| formula | symmetry | case | method | remark | result |
|---|---|---|---|---|---|
| post-reaction complex of the abstraction WBr5 + SiH3 → WBr4 + SiH3Br in the gas phase | - | triplet electronic state | ωB97X-D3(BJ) | - | length of the W–Br bond that is cleaved in the reaction 2.74 angstrom; W-Br MBO (bond broken on reaction) 0.36; r_Si–Br (bond formed during the reaction) 2.26 angstrom; Mayer bond order of the new Si–Br bond made by the reaction 0.98 |
| bixbyite indium sesquioxide | Ia-3, cubic | H–Ga complex ($\mathrm{H_{i}}$–$\mathrm{Ga_{In}}$), charge +1, C1 symmetry, local vibrational mode: the 3rd highest of 4, a bend or wag of H across its bond to O | r2SCAN | - | deuterium isotopic shift Δν in the harmonic approximation (D substituted for the defect H) -242.9 cm-1; harmonic frequency ratio r = ω(H)/ω(D) for deuterium substitution of the defect's hydrogen 1.365; change in harmonic vibrational frequency on ¹⁸O labelling of one ¹⁶O lying 0.98 Å from the H of the defect -2.0 cm-1 |
| rock salt AlN with Zn on 12.5% of the cation sites and Hf on 12.5% of the cation sites | - | stress-free, one quasi-random Al36Zn6Hf6N48 cell | HSE06 on r2SCAN+rVV10 geometries | the same calculation in r2SCAN+rVV10 missed its lab check | energy relative to the wurtzite phase 256.6 meV per formula unit |
| CF + CH dissociation channel of the isolated C$_2$HF molecule | - | parent molecule: fluoroacetylene | PBE0-D3(BJ)//ωB97X-D3(BJ) | not checked against measurements | BDE at 0 K 7.64 eV |